PBE0-D3(BJ) run on gas-phase reaction BMe(OH)2 → B(OH)2 + Me finished: d_reactant(B-C), leaving ligand = 1.570 angstrom, summed Wiberg-Mayer bond order to the departing ligand = 0.98, k_rel (relaxed force constant) of the bond undergoing dissociation = 379 N/m, Σq_Bader over the atoms of the leaving ligand, reactant state = -0.65 e, vertical electronic dissociation energy (unrelaxed fragments) = 494 kJ mol⁻¹
HISS run on F on O's site in amorphous In-Zn oxide (In:Zn = 2:1), at an O site originally bonded to Zn at 2.09 Å, In at 2.15 Å, In at 2.17 Å, In at 2.21 Å (remark: a learned potential made the glass; not checked against measurements; one site in one model) finished: O vacancy filling energy relative to ½F2 (q = +2 empty, q = +1 filled, EF at the CBM, negative if exothermic) = -5.36 eV
r²SCAN run on amorphous InGaZnO4 (a-InGaZnO4), 10 non-hydroxyl O atoms (those within 4 Å of the defect) at interstitial H (charge -1; as a hydroxyl; nearest metals Ga at 2.5 Å, Zn at 2.7 Å, In at 3.0 Å, In at 3.2 Å and Zn at 3.6 Å) (remark: not checked against measurements; a learned potential made the glass; metals trap two of the electrons, and in HSE06 such forms are almost never as stable as charge +1; includes a lasting rearrangement of the glass; without the cell's charged background, about 0.2 eV higher per unit of positive charge) finished: site-averaged initial-state O 1s CLBE shift relative to the same sites without the defect = 0.03 eV
B2GP-PLYP-D3(BJ)//ωB97X-D3(BJ) run on gaseous YCp, name: (cyclopentadienyl)yttrium (remark: not checked against measurements) finished: first VDE of the corresponding monoanion = 0.27 eV
PBE0-D3(BJ) run on gas-phase reaction Al(C2H5)3 → AlH(C2H5)2 + C2H4 (remark: the same calculation in ωB97M-V missed its lab check on main-group barriers; the saddle lies below the separated products) finished: one-step enthalpy of activation, 298 K = 117.6 kJ mol⁻¹, activation entropy at 298 K and 1 bar (one step) = -20 J/(mol K)
DD-PBE0 on r2SCAN geometries run on interstitial Cd in a-SiN:H with 20 at.% H, total charge +2, EF halfway between the band edges, sample mean over cells with the metal at each cell's lowest-energy site (remark: not checked against measurements; the glass is a bond-switching model) finished: solution energy with a gas-phase Cd atom as reference = 1.41 eV
RPBE//rev-vdW-DF2 run on the reaction Ti(cyclo[CCHCHCHCH])(CH3)2(Cp)* → Ti(CH3)2(Cp)* + cyclo[CCHCHCHCH]* on Si-terminated C54-TiSi2(111) (remark: this method puts whole depositions too far uphill; the surface itself rearranges) finished: surface reaction energy ΔE, each adsorbate in its own cell = 0.60 eV
harmonic transition-state theory on optB88-vdW//rev-vdW-DF2 run on splitting of CHCN* into co-products CH* and CN* on the (111) face of nickel (remark: the same calculation in rev-vdW-DF2 missed its lab check on barriers) finished: log10 of the forward rate constant in s⁻¹ at 200 °C = 5.3, log10 of the forward rate constant in s⁻¹ at 300 °C = 6.6, log10 of the forward rate constant in s⁻¹ at 400 °C = 7.6, log10 of the reverse rate constant in s⁻¹ at 300 °C, per site at unit coverages = 4.1
r2SCAN on r2SCAN+rVV10 geometries run on α-cristobalite SiO2(101) with 4.9 single silanols per nm², Al atom (bonded to 3 O, and to O of the surface) of intact adsorbed Al(OiPr)3, coverage 0.61 per nm² finished: initial-state Bader charge of Al (no core hole) = 2.48 e, Bader charge of Al with the core hole (hole charge included) = 2.94 e, increase in the adsorbate's Bader electron population with the core hole (an overestimate of the charge transfer) = 0.14
B3LYP-D4/C-PCM run on the first intermediate in the aqueous cleavage of the Si-N bond of Si(NHSiH3)2(NH2)-NHSiH3 (a cluster model of silicon nitride) by water, 3 further explicit waters, in pure water, associative path; at this point: adduct finished: r(Si–N_leaving) = 1.768 angstrom, Si–O distance to the incoming group = 1.751 angstrom, angle between the newly formed bond and the leaving-group bond = 94 degrees
RPBE//rev-vdW-DF2 run on cyclo[CH2CH2CH2CH2CH2](ads) → cyclo[CH2CH2CH2CH2CH](ads) + H(ads) over Si-terminated Mo3Si (110) (remark: the barrier may be too low, as DFT didn't follow the whole path; the reactant is unbound in this method, so this means little) finished: activation energy (Ea) relative to the adsorbed reactant state = 1.29 eV
r2SCAN ΔSCF on r2SCAN+rVV10 geometries run on clean Cu(111), I atom (bonded to 3 Cu of the surface; one of 4 alike) of reacted SnI4 (split into I2Sn (on Cu) and 2 × I (on Cu)), adsorbate coverage of 1.14 per nm² (remark: its lab check passed, but had no case like this; other products may be lower) finished: I 3d5/2 binding energy (referenced to the Fermi level, calibrated to one measured line) = 619.42 eV
RPBE//r2SCAN+rVV10 run on bare (10-10)-oriented wurtzite ZnO surface, etch step PF3(g) → F (on 2 Zn) + PF2 (on 1 O and 1 Zn) (PF3 breaking its P-F bond), 1.34 nm² supercell (remark: not checked against measurements; the path starts from an adduct; the saddle covers only a later part of the step) finished: forward barrier from the starting geometry of the path = 0.02 eV, transition-state energy relative to the separated reactants = -0.61 eV
harmonic transition-state theory on optB88-vdW//rev-vdW-DF2 run on decomposition CH2CC* → CHCC* + H* over Ni-terminated δ-Ni2Si(100), indexed with b < a < c (remark: the same calculation in rev-vdW-DF2 missed its lab check on barriers) finished: log10 of the forward rate constant in s⁻¹ at 200 °C = 3.8, log10 of the forward rate constant in s⁻¹ at 300 °C = 5.4, log10 of the forward rate constant in s⁻¹ at 400 °C = 6.6, log10 of the reverse rate constant in s⁻¹ at 300 °C, per site at unit coverages = 8.3
HSE06-D3(BJ)//r2SCAN+rVV10 run on otherwise H-covered GaN(0001), strained by −1.5% in its plane, reaction NH2* + H* → NH3(g) (recombinative desorption) at two neighbouring top atoms (Ga-NH2 and Ga-H), H on three top atoms in four, 1.02 nm² cell (remark: r2SCAN+rVV10 missed its lab check on barriers; the surface rearranged as it relaxed) finished: Ea = 1.77 eV, barrier for the back reaction of the adsorbed products = 0.48 eV, overall reaction barrier, maximum energy rise from any state to a subsequent state, including product desorption = 3.03 eV
B2GP-PLYP-D3(BJ)//ωB97X-D3(BJ) run on the gas-phase dissociative ionization e⁻ + GaMe(SiMe3) → GaMe⁺ + SiMe3 + 2 e⁻ (remark: not checked against measurements) finished: thermochemical reaction threshold ΔE(0 K) = 9.03 eV
optB88-vdW//rev-vdW-DF2 run on splitting of CCHCHCHCCHCHC* into co-products CCHCHCHC* and CHCHC* on the (111) face of rhodium (remark: not checked against measurements) finished: surface reaction energy ΔE, each adsorbate in its own cell = 0.20 eV
DD-RSH-CAM run on AlAs, Al-site Pb (remark: spin-orbit coupling matters here, and is left out; a lower state may be missing; this method missed its lab check) finished: (1+/0) thermodynamic transition level above the valence band edge = 1.72 eV, (1+/0) thermodynamic transition level below the conduction band edge = 0.51 eV, (0/1-) thermodynamic transition level above the valence band edge = 2.03 eV, (0/1-) thermodynamic transition level below the conduction band edge = 0.20 eV
LAK on r2SCAN geometries run on a-In–Ga–Zn–O with cation ratio In:Ga:Zn = 2:3:1, O atom (bonded to 2 Ga and 2 Zn; 2.42 Å from the defect) at interstitial H (charge +1; as a hydroxyl; nearest metals Ga at 2.4 Å, In at 2.4 Å, Zn at 2.5 Å, Ga at 2.6 Å and Ga at 2.9 Å) (remark: such values missed their lab check; a learned potential made the glass) finished: electric quadrupole coupling constant C_Q of the O-17 nucleus = -2.59 MHz
r²SCAN run on B-Ta2O5 (C2/c), Cd on Ta's site finished: distance between Cd and its nearest neighbor O in the +3 charge state = 2.09 angstrom, Cd dopant offset from the lattice site at q = +3 = 0.15 angstrom, distance between Cd and its nearest neighbor O in the +2 charge state = 2.13 angstrom, Cd dopant offset from the lattice site at q = +2 = 0.31 angstrom, distance between Cd and its nearest neighbor O in the +1 charge state = 2.12 angstrom, Cd dopant offset from the lattice site at q = +1 = 0.19 angstrom
harmonic transition-state theory on optB88-vdW//rev-vdW-DF2 run on decomposition of chemisorbed or physisorbed CH2CNCH to surface-bound CHCNCH and H on Al/Ir-terminated IrAl(110) (remark: the same calculation in rev-vdW-DF2 missed its lab check on barriers) finished: log10 of the forward rate constant in s⁻¹ at 200 °C = 8.0, log10 of the forward rate constant in s⁻¹ at 300 °C = 8.9, log10 of the forward rate constant in s⁻¹ at 400 °C = 9.5, log10 of the reverse rate constant in s⁻¹ at 300 °C, per site at unit coverages = 7.0
rev-vdW-DF2//r2SCAN+rVV10 run on clean W(110), MoO2Cl2 adsorbed on a full inhibitor layer of acetic acid (bound by AcOH → C2H3O2* + ½ H2; 7.4 per nm²), 1.48 nm² surface unit cell (remark: not checked against measurements; the adsorbed precursor is ionized, so this holds only at about one per cell) finished: adsorption energy of the intact molecule, negative when bound = -0.73 eV
RPBE//rev-vdW-DF2 run on CN adsorbed on the Mo(111) surface (remark: the same calculation in rev-vdW-DF2 missed its lab check) finished: E_form (ref. CH4(g), NH3(g), H2(g)) = 1.39 eV
RPBE//PBE0-D3(BJ) run on gas-phase reaction PhMe → cyclo[C(CH2)CHCHCHCHCH] + H finished: reaction enthalpy at 298 K = 346.6 kJ mol⁻¹